{"formula": "Pca2₁ ZrO₂ with 12.5% Pr on cation sites, compensated by vacancies on 3.12% of O sites", "case": "at zero stress, single quasirandom Zr₂₈Pr₄O₆₂ supercell without domain walls, tensor axes: 1 long axis, 3 along P (P = 0 in fluorite)", "xc": "HSE06", "remark": "not checked against measurements; the polar phase is strongly distorted", "stress-form piezoelectric constant (e33) [C/m²]": -0.21, "stress-form piezoelectric constant (e31) [C/m²]": -0.50, "stress-form piezoelectric constant (e32) [C/m²]": -0.66, "stress-form piezoelectric constant (e15) [C/m²]": 0.10, "stress-form piezoelectric constant (e24) [C/m²]": 0.72}
{"formula": "ZrO₂ (Pca2₁) doped with Sn at 6.25% of the cation sublattice", "case": "single-domain (111) epitaxial film at +2% in-plane biaxial strain, single Zr₃₀Sn₂O₆₄ SQS, 1 ∥ long axis, 3 ∥ polarization defined relative to the fluorite phase", "xc": "PBEsol", "remark": "not checked against measurements", "stress-form piezoelectric constant (e33) [C/m²]": -1.97, "stress-form piezoelectric constant (e31) [C/m²]": -3.12, "stress-form piezoelectric constant (e32) [C/m²]": -2.32, "stress-form piezoelectric constant (e15) [C/m²]": -0.47, "stress-form piezoelectric constant (e24) [C/m²]": 0.70}
{"formula": "polar orthorhombic (Pca21) HfO2 with S on 3.12% of the anion sites", "case": "stress-free, Hf32O62S2 cell, single domain, axis 1 the long one and 3 along the polarization as counted from fluorite", "xc": "HSE06", "remark": "not checked against measurements", "stress-form piezoelectric constant (e33) [C/m²]": -1.44, "stress-form piezoelectric constant (e31) [C/m²]": -1.68, "stress-form piezoelectric constant (e32) [C/m²]": -1.46, "stress-form piezoelectric constant (e15) [C/m²]": -0.27, "stress-form piezoelectric constant (e24) [C/m²]": 0.59}
{"formula": "polar orthorhombic (Pca21) ZrO2 with Ca on 6.25% of the cation sites and Mo on 6.25% of the cation sites", "case": "stress-free, one quasi-random Zr28Ca2Mo2O64 cell, single domain, axis 1 the long one and 3 along the polarization as counted from fluorite", "xc": "HSE06", "remark": "not checked against measurements", "stress-form piezoelectric constant (e33) [C/m²]": -2.25, "stress-form piezoelectric constant (e31) [C/m²]": -3.40, "stress-form piezoelectric constant (e32) [C/m²]": -2.75, "stress-form piezoelectric constant (e15) [C/m²]": -0.47, "stress-form piezoelectric constant (e24) [C/m²]": 0.61}
{"formula": "Pca2₁ Hf₀.₅Zr₀.₅O₂ with 18.8% Pr on cation sites, compensated by vacancies on 4.69% of O sites", "case": "at zero stress, single quasirandom Hf₁₃Zr₁₃Pr₆O₆₁ supercell without domain walls, tensor axes: 1 long axis, 3 along P (P = 0 in fluorite)", "xc": "r²SCAN", "remark": "not checked against measurements; the polar phase is strongly distorted", "stress-form piezoelectric constant (e33) [C/m²]": -0.25, "stress-form piezoelectric constant (e31) [C/m²]": -0.22, "stress-form piezoelectric constant (e32) [C/m²]": -0.64, "stress-form piezoelectric constant (e15) [C/m²]": 0.12, "stress-form piezoelectric constant (e24) [C/m²]": 0.54}
{"formula": "polar Pca2₁ phase of ZrO₂ with 3.12 cat.% Ge and 3.12 cat.% Ce", "case": "at zero stress, single quasirandom Zr₃₀GeCeO₆₄ supercell without domain walls, tensor axes: 1 long axis, 3 along P (P = 0 in fluorite)", "xc": "HSE06", "remark": "not checked against measurements", "stress-form piezoelectric constant (e33) [C/m²]": -1.51, "stress-form piezoelectric constant (e31) [C/m²]": -2.18, "stress-form piezoelectric constant (e32) [C/m²]": -1.82, "stress-form piezoelectric constant (e15) [C/m²]": -0.35, "stress-form piezoelectric constant (e24) [C/m²]": 0.79}
{"formula": "polar orthorhombic (Pca21) ZrO2 with Y on 6.25% of the cation sites and V on 6.25% of the cation sites", "case": "stress-free, one quasi-random Zr28Y2V2O64 cell, single domain, axis 1 the long one and 3 along the polarization as counted from fluorite", "xc": "HSE06", "remark": "not checked against measurements; the polar phase is strongly distorted; functionals disagree widely", "stress-form piezoelectric constant (e33) [C/m²]": -0.67}